Computed values

[r2SCAN] ordered Zn₀.₂Cd₀.₈Se (space group I4̄): median optical transition energy E_med = 5.406 eV
[r2SCAN] AgScSrTe₃ (space group Cmcm): median optical transition energy E_med = 3.823 eV
[MGGAC] β-osmium tetraphosphide (space group P1̄): median optical transition energy E_med = 5.194 eV
[PBEsol] NiCs₂BrCl₅ (space group I4mm), point defect I_Cl (site 1 of 2), 20% I substitution (remark: doubtful: two programs disagree under PBEsol): median optical transition energy E_med = 2.466 eV